Simulation summary

r2SCAN + spin-orbit coupling predicts that MoW3Te6Se2 (#187) has a valence spin splitting of 510 meV.

r2SCAN + spin-orbit coupling predicts that Mo3WSe4S4 (#156) has a valence spin splitting of 470 meV.

r2SCAN + spin-orbit coupling gives MoW3Te4Se4 (#156) a valence spin splitting of 460 meV and a conduction spin splitting of 21 meV.